formula, space group, case, method, remark, result
rhombohedral palladium monotelluride (PdTe), "R3m, #160", "(11-20)-oriented surface, 22.1 Å film", PBEsol, -, surface formation energy 0.56 J/m²
rhombohedral Ba2BiI, "R-3m, #166", -, r2SCAN, -, mean atomic volume 47.5 Å³ per atom
inverse perovskite GeOSr3 (100), "Pnma, #62", 14.2 Å film, r2SCAN+D3(BJ)-ATM, -, surface formation energy 0.74 J/m²
orthorhombic molybdenum(III) iodide (MoI3), "Pmmn, #59", "tellurium incorporated on the iodine sublattice (site 2 of 4), 1 in 24", HSE06, doubtful: it includes the strain energy of another functional's geometry, substitution energy 1.15 eV
Ti2AgCu3, P3m1, -, PBEsol, without LO-TO splitting, highest Γ-point phonon frequency 255 cm⁻¹
monoclinic AlCu2InS2Se2, "C2, #5", -, PBEsol, -, mean atomic volume 21.0 Å³ per atom
monoclinic As3Ga2In5P4, "Cm, #8", "neutral phosphorus-site vacancy (site 4 of 4), 42-atom cell, from the pure elements", HSE06, doubtful: it includes the strain energy of another functional's geometry, E_form 3.13 eV
TaW3S3Se5, Pm, "neutral W vacancy (next to 1 S and 5 Se), 24-atom cell", r2SCAN+D3(BJ), -, DOS within ~0.4 eV of EF 0.376 states/eV per atom
paolovite (Pd2Sn), -, "(010)-oriented surface, 8.7 Å film", r2SCAN-L, -, work function Φ 4.57 eV
orthorhombic Au3Pd5, "Cmmm, #65", -, HSE06, -, bulk modulus 163 GPa
tetragonal Mg3Si2 (100), "P43212, #96", 5.2 Å film, r2SCAN, -, DOS within ~0.2 eV of EF 0.237 states/eV per atom
tetragonal AsPdRh, "P4/nmm, #129", -, r2SCAN+D3(BJ)-ATM, -, formation enthalpy -0.51 eV per atom
cubic Al3IrTi, "Pm-3m, #221", "neutral hydrogen interstitial defect, 30-atom cell", PBEsol+DMFT, -, max. long-lived d moment (PM state) 0.623 Bohr magnetons; largest unscreened (instantaneous) d-shell local moment 1.756 Bohr magnetons
D019 Co3Mo, -, "iron incorporated on the molybdenum sublattice, 1 in 6", PBEsol, -, DOS within ~0.4 eV of EF 1.039 states/eV per atom; degree of spin polarisation around EF 6.75 %; cell spin magnetic moment 10.27 Bohr magnetons; largest atomic spin magnetic moment 2.591 Bohr magnetons
monoclinic Cr2FeSe4 (010), "C2/m, #12", 7.2 Å film, HSE12, doubtful, CBM depth below vacuum 5.09 eV
tetragonal Mo2N3Ti2, "I4/mmm, #139", "neutral nitrogen-site vacancy (next to 4 Mo and 2 Ti), 35-atom cell, from the pure elements", HSE06, doubtful: it includes the strain energy of another functional's geometry, E_form 2.39 eV
tetragonal AlZnZr2 (100), "I4/mmm, #139", 10.7 Å film, HISS, -, DOS within ~0.2 eV of EF 0.704 states/eV per atom
L12 Co3Ti, -, "bismuth incorporated on the titanium sublattice, 1 in 8", WC, -, DOS within ~0.4 eV of EF 1.321 states/eV per atom; degree of spin polarisation around EF -42.87 %; largest atomic spin magnetic moment 0.946 Bohr magnetons
tetragonal FeNi3Pt4, "I4/mmm, #139", -, PBEsol+DMFT, -, max. long-lived d moment (PM state) 2.833 Bohr magnetons; largest unscreened (instantaneous) d-shell local moment 3.002 Bohr magnetons
orthorhombic indium sulphide (In2S3), "Fddd, #70", "neutral sulfur-site vacancy (site 1 of 2), 40-atom cell, S-rich", r2SCAN+D4, doubtful: it includes the strain energy of another functional's geometry, E_form 2.71 eV
hexagonal GeLaNi, "P63/mmc, #194", "neutral lanthanum-site vacancy, 24-atom cell", OFR2, -, DOS within ~0.4 eV of EF 0.965 states/eV per atom
rhombohedral AgF2Ni (11-20), "R-3m, #166", 5.8 Å film, HISS, -, magnetic moment per atom 0.50 μB/atom
wurtzite-stannite Cu2MgSe4Si, -, "rhenium incorporated on the silicon sublattice, 1 in 4", r2SCAN, -, substitution energy 2.82 eV
monoclinic CoNi (001), "C2/m, #12", 3.8 Å film, PBEsol, -, ⟨dNN⟩ 2.368 Å; geometric slab thickness excluding atomic radii 2.087 Å; separation of the closest pair of atoms 2.345 Å
triclinic Al10TiZn4Zr, "P-1, #2", -, PET-OMAD-S (machine-learned potential), doubtful, formation enthalpy -0.18 eV per atom
tetragonal In7Pd2Sc, "I4/mmm, #139", "neutral indium-site vacancy (4-fold site), 30-atom cell", r2SCAN, -, maximum host-atom displacement Δr_max 0.157 Å
Ba2Sn3O8, C2/m, -, optPBE-vdW, doubtful: it includes the strain energy of another functional's geometry, formation enthalpy -2.25 eV per atom
trigonal As4GaIn5P2, "P3m1, #156", -, MS-PBEl, -, calculated ε(lowest unoccupied) − ε(highest occupied) 0.016 eV
monoclinic CaGe4InLa3Sn, "Pm, #6", -, r2SCAN, -, formation enthalpy -0.82 eV per atom
monoclinic Cu5Pt7, "C2/m, #12", -, PET-OMat-S (machine-learned potential), -, arithmetic mean of the Voigt and Reuss shear moduli 57.07 GPa; Hill Young's modulus EH 156.1 GPa; Poisson's ratio (Voigt–Reuss–Hill average) 0.368; polycrystalline P-wave velocity 4.081 km/s; S-wave velocity of the polycrystalline material 1.867 km/s; Debye temperature ΘD from the average sound velocity 258.5 K
tetragonal Rh3W (100), "I4/mmm, #139", 5.7 Å film, SOGGA, doubtful: it includes the strain energy of another functional's geometry, surface formation energy 3.40 J/m²
orthorhombic SrTe4Y2 (010), "Cmcm, #63", 14.2 Å film, r2SCAN, -, CBM depth below vacuum 5.19 eV